Simulation summary

amorphous InGaZnO4 of low density (4.75 g/cm³), O atom (bonded to 2 In and 2 Zn; 3.35 Å from the defect) at interstitial H (charge -1; as a hydroxyl; nearest metals In at 2.5 Å, Zn at 2.5 Å, In at 2.8 Å, Ga at 2.9 Å and In at 3.0 Å) / DFT-r2SCAN (remark: such values missed their lab check; a learned potential made the glass; metals trap two of the electrons, and in HSE06 such forms are almost never as stable as charge +1) / ¹⁷O C_Q: -1.83 MHz / asymmetry parameter of the nuclear quadrupole interaction: 0.34